Computed values

[r²SCAN+rVV10] Ta2N2PF (Pc) (remark: doubtful: it includes the strain energy of another functional's geometry): enthalpy of formation = -1.43 eV atom⁻¹
[LAK] ordered TiTa₀.₅Nb₀.₅N₂ (No. 160) (remark: doubtful: it includes the strain energy of another functional's geometry): enthalpy of formation = -1.34 eV atom⁻¹
[rev-vdW-DF2] NbTi3O8 (P2/m) (remark: doubtful: it includes the strain energy of another functional's geometry): enthalpy of formation = -3.09 eV atom⁻¹
[rSCAN] cementite-type tricobalt carbide (remark: doubtful: it includes the strain energy of another functional's geometry): enthalpy of formation = 0.16 eV atom⁻¹ [experiment: formation enthalpy 3.95 kcal/mol (298 K)]
[vdW-DF] KLaSn2O6 (P4/mmm) (remark: doubtful: it includes the strain energy of another functional's geometry): enthalpy of formation = -2.11 eV atom⁻¹
[PBE] Tb2Co3Ga9 (Cmcm): enthalpy of formation = -0.48 eV atom⁻¹
[TPSS] MgGeTi₂O₆ (No. 146) (remark: doubtful: it includes the strain energy of another functional's geometry): enthalpy of formation = -2.59 eV atom⁻¹
[PBE] CuGe₂TiO₅ (No. 156) (remark: doubtful: it includes the strain energy of another functional's geometry): enthalpy of formation = -1.38 eV atom⁻¹
[MACE-MPA-0 (machine-learned potential)] NbMoTe₄ (No. 187) (remark: doubtful: it includes the strain energy of another functional's geometry): enthalpy of formation = -0.38 eV atom⁻¹
[r2SCAN] WReO₆ (No. 123) (remark: doubtful: it includes the strain energy of another functional's geometry): enthalpy of formation = -1.97 eV atom⁻¹
[r2SCAN] ordered ZnS₀.₂₅Se₀.₂₅Te₀.₅ (No. 38) (remark: doubtful: it includes the strain energy of another functional's geometry): enthalpy of formation = -0.69 eV atom⁻¹
[revPBE] FeCr₂S₂Se₂ (No. 12) (remark: doubtful: it includes the strain energy of another functional's geometry): enthalpy of formation = -0.45 eV atom⁻¹